According to HSE06, monoclinic ordered CaIn₁.₅Ga₀.₅Te₄ [#6] (+3.6% (010) biaxial strain) has a distance from Ca to its farthest first-shell neighbor of 3.833 angstrom and an out-of-plane strain normal to (010) of -1.629 %.